DFT results

GGA-PBEsol run on ordered Mo₀.₅W₁.₅Ta (P2/m, No. 10) finished: DOS within ~0.2 eV of E_F = 0.466 states/eV per atom, modulus of rigidity (Hill average) = 117.6 GPa, polycrystalline Young's modulus (Hill) = 309.2 GPa, Drude ħω_p (rms average over x, y and z) = 7.011 eV, direction-averaged ρλ = 8.780 10⁻¹⁶ Ω m², Voigt-Reuss-Hill Poisson ratio ν_VRH = 0.315
r2SCAN meta-GGA run on ScTi₅ (P6̄2m, No. 189), lattice parameters set to ScZr₅ values finished: DOS within ~0.2 eV of E_F = 1.469 states/eV per atom
vdW-DF-cx run on Sb₃GaN₂As₂ (Amm2, No. 38) finished: DOS within ~0.2 eV of E_F = 0.183 states/eV per atom
HSE06 hybrid DFT run on Ti3C2 (R3m) finished: DOS within ~0.2 eV of E_F = 0.446 states/eV per atom